First-principles data

formula & symmetry & case & theory & unit-cell parameter a [angstrom] & unit-cell edge length b [angstrom] & lattice constant c [angstrom] & crystal density [g/cc] & ⟨d$_{NN}$⟩ [angstrom] & minimum distance from Re to its nearest neighbors [angstrom] \\
\hline
MoReS$_8$W$_2$ & Pmm2, No. 25 & ε_[100] = +1.5%, uniaxial & PBE+D3(BJ) & 3.186 & 12.07 & 5.444 & 7.192 & 2.395 & 2.363 \\